Within PBEsol, Cd4HgO5 (space group I4/m) is found to have an elastic constant C33 of 206.5 GPa, an elastic constant C44 of 41.34 GPa, a Poisson's ratio (Hill average) of 0.372, a longitudinal speed of sound in a polycrystal of 4.612 km/s, a transverse speed of sound in a polycrystal of 2.080 km/s and an elastic Debye temperature of 295.9 K.
Within PBEsol, Mg2ZnO3 (space group Immm) is found to have a lowest optical phonon at the zone centre (negative if imaginary) of 159.4 cm⁻¹, a mean lattice thermal conductivity at 300 K of 16.61 W/(m K) and a mean lattice thermal conductivity at 300 K with a single isotope of each element of 17.01 W/(m K).
Rb2H2S (space group I4/mmm) was studied in PBEsol, where its volume equals 23 Å³ per atom.
AuCa2P (space group R3m, No. 160) was studied in r2SCAN, where its electron effective mass equals 0.48 electron masses.
Within MGGAC, HfS3SeTa (space group P3m1, No. 156) is found to have a density of states within about 0.2 eV of the Fermi level of 0.392 states/eV per atom.
PdAu3 (space group I4/mmm) was studied in r2SCAN, where its density of states within about 0.2 eV of the Fermi level equals 0.294 states/eV per atom, its Drude plasma energy (mean over directions) equals 7.139 eV, its Drude plasma energy (in the basal plane) equals 7.110 eV, its Drude plasma energy (along c) equals 7.196 eV, its resistivity times mean free path, ρλ (mean over directions) equals 10.40 10⁻¹⁶ Ω m² and its resistivity times mean free path, ρλ (in the basal plane) equals 10.32 10⁻¹⁶ Ω m².
CaO3 (space group Aea2) was studied in SevenNet-0 (machine-learned potential), where its shear modulus (Hill average) equals 25.87 GPa, its Young's modulus (Hill average) equals 69.00 GPa, its Poisson's ratio (Hill average) equals 0.334, its longitudinal speed of sound in a polycrystal equals 6.041 km/s, its transverse speed of sound in a polycrystal equals 3.019 km/s and its elastic Debye temperature equals 430.2 K.
Al4As4MgSe (space group R3m, No. 160) (at the lattice parameters of CdAl4As4Se) was studied in r2SCAN (remark: without LO-TO splitting), where its highest zone-center phonon equals 381 cm⁻¹.
La6BiAsO12 (space group R-3) was studied in PBEsol, where its elastic constant C44 equals 38.95 GPa, its highest zone-centre vibration of the computed cell equals 493.9 cm⁻¹, its Poisson's ratio (Hill average) equals 0.354, its longitudinal speed of sound in a polycrystal equals 5.177 km/s, its transverse speed of sound in a polycrystal equals 2.463 km/s and its elastic Debye temperature equals 320.8 K.
Al2In3P3Sb2 (space group R3m, No. 160) (sheared by +0.75% between the [11-20] and [0001] axes) was studied in PBEsol, where its calculated band gap equals 0.0 eV.
Hf2SnAs3 (space group P-4m2) was studied in BEEF-vdW, where its formation energy equals -0.5 eV per atom.
Ba4Cl4ISb (space group Cm, No. 8) was studied in r2SCAN, where its formation energy equals -2.4 eV per atom.
Within r2SCAN, Nb2Pt (space group I4/mcm, No. 140) is found to have a resistivity times mean free path, ρλ (along c) of 12.21 10⁻¹⁶ Ω m².
HfTe (space group I41md, No. 109) was studied in PBEsol (remark: without LO-TO splitting), where its highest zone-center phonon equals 191 cm⁻¹.
Within r2SCAN, Zr2C (space group R-3m) is found to have a bulk modulus of 124 GPa.
ordered Mg0.5Cd0.5Se (space group R3m, No. 160) was studied in MACE-MPA-0 (machine-learned potential), where its lowest optical phonon at the zone centre (negative if imaginary) equals 45.15 cm⁻¹.
Within PBEsol, Cd2Ti3 (space group R-3m, No. 166) is found to have a formation energy of 0.1 eV per atom.
CeFeGe3 (space group I4mm) (at 2.5 GPa) was studied in PET-OMat-S (machine-learned potential), where its volume equals 18 Å³ per atom.
Within B3PW91, Al2O6Sr3 (space group I4/mmm, No. 139) (+1.6% equibiaxial strain in (001), other strain components zero) is found to have a calculated smallest direct gap of 4.302 eV. Experimentally, unstrained Al2O6Sr3 (Pa-3) has a band gap of 6.3 eV.
Within r2SCAN, CaCdHP (space group P63mc, No. 186) is found to have a lattice constant a of 4.238 Å, a lattice constant c of 9.781 Å, a density of 4.027 g/cm³ and a mean distance to the nearest neighbour of 2.198 Å.
Within PBEsol, AlCdLa2 (space group P4/mmm, No. 123) is found to have a density of states within about 0.2 eV of the Fermi level of 0.837 states/eV per atom, a mean Fermi velocity of 3.128 10⁵ m/s, a shear modulus (Hill average) of 22.10 GPa, a Young's modulus (Hill average) of 57.81 GPa, an elastic constant C11 of 62.03 GPa and an elastic constant C12 of 37.65 GPa.
Within HSE06+BSE, CsSeTeY (space group R3m, No. 160) is found to have a binding energy of the lowest direct exciton of 0.319 eV.
Within r2SCAN, Al2STe2 (space group P1, No. 1) is found to have a highest zone-centre vibration of the computed cell of 382.2 cm⁻¹ and an energy of mixing from Al2Te3 and Al2S3 in the Cc structure of 47.84 meV/atom.
SnHfO3 (space group R3m) was studied in PBEsol (remark: without LO-TO splitting), where its highest zone-center phonon equals 598 cm⁻¹.
Within r2SCAN, Mg3Y6AlIn2 (space group Immm) is found to have a mean distance from In to its 8 nearest neighbours of 3.257 Å.
Within HISS, AsCd4Cs2K2P3 (space group Cm, No. 8) is found to have a hole mass (harmonic mean over directions) of 0.174 m_e and an energy of mixing from CsKCd2P2 and CsKCd2As2 in the P-3m1 structure of 2.275 meV/atom.
Al2LaSi2Y (space group P-3m1, No. 164) was studied in PBEsol, where its bulk modulus equals 85 GPa.
Within r²SCAN+rVV10, O8Ta2TiV (space group Imm2, No. 44) is found to have a volume of 11 Å³ per atom.
AlBa2NbO6 (space group Fm-3m, No. 225) (ε_[111] = +3%, uniaxial) was studied in r2SCAN, where its lattice constant a equals 8.028 Å, its density equals 6.302 g/cm³, its mean distance to the nearest neighbour equals 2.157 Å, its shortest distance from Al to its first shell of neighbours equals 1.992 Å, its longest distance from Al to its first shell of neighbours equals 1.992 Å and its mean transverse strain equals -0.538 %.
AsB5N3P (space group Imm2, No. 44) (+1.5% isotropic strain within the (100) plane) was studied in r2SCAN (remark: without LO-TO splitting), where its highest zone-center phonon equals 1018 cm⁻¹.
Within PBEsol, tetragonal O3PbTi (+3% isotropic strain within the (100) plane) is found to have an energy relative to the unstrained cell of 9.298 meV/atom and a mean in-plane stress, positive in tension of 3.638 GPa.
Within HSE06, ordered Mg0.25Cd0.75S (space group P-43m, No. 215) (-2.4% equibiaxial strain in (001), other strain components zero) is found to have a lowest optical phonon at the zone centre (negative if imaginary) of 51.54 cm⁻¹.